r2SCAN meta-GGA gives C in the Σ7 (0001) twist grain boundary of HCP Ru (area per solute atom of 1.33 nm²) (remark: not checked against measurements) an energy change on moving the solute from an interstitial site in bulk Ru to its most stable site on either fracture surface of -1.71 eV. r2SCAN meta-GGA predicts that O segregated to the coincidence interface between Ru(0001) and TiN(001) (one impurity atom per 1.01 nm², near-coincidence match of 16:11 surface cells, in-plane rotation 4.3°, misfit accommodated by straining TiN 3.1% and -0.2%) (remark: not checked against measurements; an idealized interface, with no sites tried inside the TiN) has a fracture-surface segregation energy of an interstitial solute relative to bulk Ru, solute on the TiN side (negative if bound) of -4.33 eV. r2SCAN meta-GGA gives C at the coincidence interface of Ru(0001) with bcc Ta(110) (one solute atom per 0.76 nm², matched at 6:5 surface cells, rotated by 19.5°, Ta strained by 0.2% and -1.8%) (remark: not checked against measurements; an idealized interface, with no sites tried inside the Ta; the conductor would break within itself first) a free surface segregation energy, bulk Ru interstitial site → Ru fracture surface (negative when surface-bound) of -1.70 eV.